We ran r2SCAN+SOC on holes in Mg2SeS [P-4m2] and found that its absolute Seebeck coefficient S(T = 600 K) at doping level N = 1e+18 cm⁻³ is 772 μV K⁻¹, its absolute Seebeck coefficient S(T = 600 K) at doping level N = 1e+19 cm⁻³ is 574 μV K⁻¹, its absolute Seebeck coefficient S(T = 600 K) at doping level N = 1e+20 cm⁻³ is 379 μV K⁻¹ and its absolute Seebeck coefficient S(T = 600 K) at doping level N = 1e+21 cm⁻³ is 198 μV K⁻¹.